r²SCAN run on In5AgY (space group P4/mmm, #123), Cd-on-Ag substitution, substitution level 1/4 finished: density of states within about 0.4 eV of the Fermi level = 0.372 states/eV per atom